Computed values

formula  space group  functional  remark  result
Cu2Cd Laves phase  P63/mmc  r²SCAN+SOC + Boltzmann transport  the same calculation in r2SCAN missed its lab check  electron mean free path λ along a at 295 K, from the ρλ product and the phonon-limited resistivity 14.0 nm; c-axis electron mean free path at 295 K, ρλ/ρph 13.1 nm; electron mean free path along [100], weighted by contribution to the current, at 295 K 15.8 nm; current-weighted electron MFP along c at 295 K 14.0 nm
rhombohedral Mg2Ni3P  R-3m, No. 166  PBEsol + Boltzmann transport  the same calculation in r2SCAN missed its lab check  electron mean free path λ along a at 295 K, from the ρλ product and the phonon-limited resistivity 6.52 nm; c-axis electron mean free path at 295 K, ρλ/ρph 6.74 nm; electron mean free path along [100], weighted by contribution to the current, at 295 K 7.62 nm; current-weighted electron MFP along c at 295 K 7.25 nm
orthorhombic W2CoB2  Immm, No. 71  RPBE + Boltzmann transport  the same calculation in r2SCAN missed its lab check  electron mean free path λ along a at 295 K, from the ρλ product and the phonon-limited resistivity 5.64 nm; EMFP at 295 K, ∥ b (ρλ product / phonon-limited resistivity) 6.09 nm; c-axis electron mean free path at 295 K, ρλ/ρph 5.87 nm; electron mean free path along [100], weighted by contribution to the current, at 295 K 5.93 nm; current-weighted average electronic mean free path in the b direction at 295 K 6.58 nm; current-weighted electron MFP along c at 295 K 6.26 nm
CaNi2P2  I4/mmm  r²SCAN + Boltzmann transport  this method missed its lab check  electron mean free path λ along a at 295 K, from the ρλ product and the phonon-limited resistivity 7.69 nm; c-axis electron mean free path at 295 K, ρλ/ρph 10.8 nm; electron mean free path along [100], weighted by contribution to the current, at 295 K 9.53 nm; current-weighted electron MFP along c at 295 K 11.9 nm
RhSi  Pnma  PBEsol + Boltzmann transport  the same calculation in r2SCAN missed its lab check  electron mean free path λ along a at 295 K, from the ρλ product and the phonon-limited resistivity 4.09 nm; EMFP at 295 K, ∥ b (ρλ product / phonon-limited resistivity) 6.02 nm; c-axis electron mean free path at 295 K, ρλ/ρph 4.69 nm; electron mean free path along [100], weighted by contribution to the current, at 295 K 4.83 nm; current-weighted average electronic mean free path in the b direction at 295 K 7.92 nm; current-weighted electron MFP along c at 295 K 5.13 nm
tetragonal Hf2Si  I4/mcm, No. 140  RPBE + Boltzmann transport  the same calculation in r2SCAN missed its lab check  electron mean free path λ along a at 295 K, from the ρλ product and the phonon-limited resistivity 8.18 nm; c-axis electron mean free path at 295 K, ρλ/ρph 7.49 nm; electron mean free path along [100], weighted by contribution to the current, at 295 K 9.32 nm; current-weighted electron MFP along c at 295 K 8.74 nm
cubic Ag  Fm-3m, No. 225  r²SCAN + Boltzmann transport  -  electron mean free path at 295 K, ρλ/ρph 49.2 nm; current-weighted average mean free path of electrons at 295 K 50.7 nm
MgCu2-type Al2Ca  -  PBEsol + Boltzmann transport  the same calculation in r2SCAN missed its lab check  electron mean free path at 295 K, ρλ/ρph 11.2 nm; current-weighted average mean free path of electrons at 295 K 11.6 nm
alpha-WSi2  -  r²SCAN+SOC + Boltzmann transport  the same calculation in r2SCAN missed its lab check  electron mean free path λ along a at 295 K, from the ρλ product and the phonon-limited resistivity 44.5 nm; c-axis electron mean free path at 295 K, ρλ/ρph 52.3 nm; electron mean free path along [100], weighted by contribution to the current, at 295 K 47.4 nm; current-weighted electron MFP along c at 295 K 52.5 nm
Cu3Au-type VIr3  -  r²SCAN + Boltzmann transport  this method missed its lab check  electron mean free path at 295 K, ρλ/ρph 9.99 nm; current-weighted average mean free path of electrons at 295 K 11.8 nm
cubic LiPt7  Fm-3m, No. 225  r²SCAN+SOC + Boltzmann transport  the same calculation in r2SCAN missed its lab check  electron mean free path at 295 K, ρλ/ρph 4.19 nm; current-weighted average mean free path of electrons at 295 K 5.02 nm
cubic Cu2ScAl  Fm-3m, No. 225  RPBE + Boltzmann transport  the same calculation in r2SCAN missed its lab check  electron mean free path at 295 K, ρλ/ρph 8.42 nm; current-weighted average mean free path of electrons at 295 K 9.27 nm